Computed values

According to MACE-MPA-0 (machine-learned potential), neutral H in an interstitial position (H_i) in hexagonal Si1 Ta1 V1 (P-62m, No. 189) (pure-element reservoirs, 27-atom supercell) has an E_form of -0.08 eV.
At the HSE06 level, a neutral Bi vacancy (5-fold site) in CuHf2Bi3 (P-4m2) (24-atom cell, from the pure elements) (remark: doubtful: it includes the strain energy of another functional's geometry) shows an E_form of 2.49 eV.
At the MACE-MPA-0 (machine-learned potential) level, a neutral Ir antisite on the Ru site (IrRu) in cubic Ir1 Mn1 Nb1 Ru1 (F-43m, No. 216) (pure-element reservoirs, 32-atom supercell) shows an E_form of -0.19 eV.
According to SevenNet-l3i5 (machine-learned potential), the neutral Sb vacancy (VSb) in rhombohedral Ag1 Cl6 Na2 Sb1 (R3, No. 146) (pure-element reservoirs, 40-atom supercell) has an E_form of 2.61 eV.
At the PBEsol level, a neutral Mg vacancy in MgFeRhPt (F-43m) (32-atom cell, from the pure elements) shows an E_form of 2.10 eV.
According to r2SCAN, a neutral N vacancy in Mg6In2N (P4/mmm) (36-atom cell, from the pure elements) has an E_form of 1.86 eV.
At the PBEsol level, a neutral Tl antisite on the Os site (TlOs) in rhombohedral O3 Os1 Tl1 (R-3, No. 148) (pure-element reservoirs, 40-atom supercell) shows an E_form of 0.62 eV.
According to PET-OMat-S (machine-learned potential), a neutral Fe antisite on the Rh site (FeRh) in tetragonal Al3 Fe1 Rh2 (P4/mmm, No. 123) (pure-element reservoirs, 24-atom supercell) has an E_form of 1.67 eV.
According to PBEsol, a neutral Ga antisite on the Sb site (GaSb) (site 3 of 3) in trigonal As2 Ga8 P3 Sb3 (P3m1, No. 156) (pure-element reservoirs, 48-atom supercell) (remark: doubtful) has an E_form of 0.49 eV.
At the r2SCAN level, a neutral N vacancy (site 1 of 3) in Sc6N5 (C2/m) (33-atom cell, Sc-rich) shows an E_form of 0.38 eV.
According to PET-MAD-S 1.6 (machine-learned potential), the neutral Si vacancy (Vac_Si) (next to 2 Si, 2 Ti and 2 V) in monoclinic Si8 Ta2 Ti1 V1 (C2, No. 5) (pure-element reservoirs, 36-atom supercell) has an E_form of -0.30 eV.
At the MACE-MPA-0 (machine-learned potential) level, the neutral O vacancy (VO) (site 5 of 5) in orthorhombic O11 Sr4 Ti4 (Pmm2, No. 25) (pure-element reservoirs, 38-atom supercell) (remark: doubtful) shows an E_form of 5.90 eV.
At the r2SCAN+SOC level, the neutral Ta vacancy (VTa) in tetragonal Sn1 Ta1 Ti2 (P4_2/mmc, No. 131) (pure-element reservoirs, 32-atom supercell) (remark: doubtful: it includes the strain energy of another functional's geometry) shows an E_form of 1.32 eV.
At the PET-OMat-S (machine-learned potential) level, the neutral Al vacancy (VAl) (3-fold site) in hexagonal Al3 C3 Gd1 (P6_3/mmc, No. 194) (pure-element reservoirs, 42-atom supercell) shows an E_form of 5.01 eV.
At the PBEsol level, neutral H in an interstitial position (H_i) in tetragonal Co1 Ni2 Pd2 (I4/mmm, No. 139) (pure-element reservoirs, 25-atom supercell) shows an E_form of -0.15 eV.
At the HSE06 level, a neutral H interstitial in ZrNbAlC (P-6m2) (32-atom cell, from the pure elements) (remark: doubtful: it includes the strain energy of another functional's geometry) shows an E_form of -0.22 eV.
At the PET-OMat-S (machine-learned potential) level, neutral interstitial In (In_i) in rhombohedral Ag6 Al1 In1 (R-3, No. 148) (pure-element reservoirs, 32-atom supercell) shows an E_form of -0.07 eV.
At the mBEEF level, the neutral In vacancy (VIn) in trigonal Au1 In1 Sb1 (P3m1, No. 156) (pure-element reservoirs, 27-atom supercell) (remark: doubtful: it includes the strain energy of another functional's geometry) shows an E_form of 1.18 eV.
According to SCAN+rVV10, a neutral Pd antisite on the Hf site (PdHf) (15-fold site) in triclinic As4 Hf2 Pd4 Ti1 (P1, No. 1) (pure-element reservoirs, 33-atom supercell) (remark: doubtful: it includes the strain energy of another functional's geometry) has an E_form of 2.42 eV.
At the HSE06 level, the neutral O vacancy (VO) (next to 3 Mg and 1 Sn) in orthorhombic Mg3 O8 Sn2 Zn1 (Imm2, No. 44) (pure-element reservoirs, 28-atom supercell) shows an E_form of 4.88 eV.
According to MACE-MPA-0 (machine-learned potential), neutral interstitial Pb (Pb_i) in rhombohedral O6 Pb1 Sc2 Zr1 (R3, No. 146) (pure-element reservoirs, 30-atom supercell) has an E_form of 5.34 eV.
According to LDA, the neutral Ba vacancy (VBa) in monoclinic Ba1 Cs2 I4 (C2/m, No. 12) (pure-element reservoirs, 28-atom supercell) (remark: doubtful: it includes the strain energy of another functional's geometry) has an E_form of 6.15 eV.
According to PBEsol, the neutral Ru vacancy (VRu) in cubic Ir1 Mg1 Nb1 Ru1 (F-43m, No. 216) (pure-element reservoirs, 32-atom supercell) has an E_form of 1.71 eV.
According to PET-MAD-S 1.6 (machine-learned potential), a neutral Au-on-Ag antisite in CsAgAu2Se2 (C2/m) (36-atom cell, from the pure elements) has an E_form of 0.10 eV.